First-principles data

Calculations on an atomically thin sheet of ordered Hf0.5Ti0.5S2 (C2/c) (2 ML) with DFT (LDA) yield a computed smallest direct gap of 0.380 eV.

With PBE+D3(BJ), we obtain for an atomically thin sheet of WVS3Te (Pmn2_1) (2 ML) a mean distance to the nearest neighbour of 2.421 Å, a height between the outermost atoms of 9.639 Å and a mean spacing of the layers of 6.213 Å.

With DFT-PBEsol, we obtain for the CoPd (11-20) surface (P-6m2) (9.3 Å thin film) a work function of 4.6 eV.

With DFT-PBEsol, we obtain for Zn incorporated on the In sublattice in InAlO3 (R3c) (1-in-8 replacement) a substitution energy of 2.3 eV.

With DFT-r2SCAN, we obtain for CaHg (Cmmm) (with +1% equibiaxial strain applied parallel to (110)) a density of states within about 0.4 eV of the Fermi level of 0.560 states/eV per atom.

Calculations on the Al2InGaTe3Se (010) surface (Immm) (5.8 Å thin film) with DFT (LDA) (remark: doubtful: it includes the strain energy of another functional's geometry) yield a surface energy of 0.3 J/m².

With DFT-HSE06, we obtain for the ordered Sn0.5Ge0.25Si0.25 (11-20) surface (R3m) (film thickness: 8.7 Å, termination: H) an ionization potential of 5.0 eV.

Calculations on an atomically thin sheet of ordered Hf0.5Zr0.5Se2 (C2/m) (1 layer thick) with HSEsol yield a computed band gap of 1.0 eV.

With CHGNet 0.3.0 (machine-learned potential), we obtain for the NiAu (001) surface (C2/m) (17.1 Å thin film) a surface energy of 0.8 J/m².

Calculations on the ST12 germanium (001) surface (film thickness: 8.9 Å, termination: H) with DFT-HSE06 yield an electron affinity of 3.6 eV.

With PBE0, we obtain for Si incorporated on the Al sublattice (next to 2 P and 2 Sb) in Al3PSb2 (Imm2) (Si doping level: 6.67%) a computed gap between filled and empty levels of 1.050 eV, a net spin moment of the cell of 1 μB and a largest spin moment on one atom of 0.107 μB.

Calculations on rhombohedral lithium niobate (R3c) with PBE0@PBE yield a computed band gap of 6.2 eV. Measurements on it find an optical gap of 3.9 eV (single crystal, 298 K, approximate, absorption edge near 320 nm, undoped, unreduced).

With DFT-PBE, we obtain for a thin film exposing the (001) face of palladium (~14 Å thick, outermost Pd replaced by Cu) a work function of 4.5 eV.

With AM05, we obtain for B6N3AsP2 (P31m) (remark: doubtful: the gap is so narrow that the bands may be inverted) a hole mass (harmonic mean over directions) of 0.330 m_e.

With DFT-PBEsol, we obtain for the lithium metagermanate (110) surface (Cmc2_1) (14.3 Å thin film) an electron affinity of 2.6 eV.

With PBE+D3, we obtain for the hexagonal gallium nitride (10-10) surface (11.2 Å thin film) a computed band gap of 1.5 eV. Experiment gives bulk GaN (P63mc) a band gap of 3.44 eV (direct).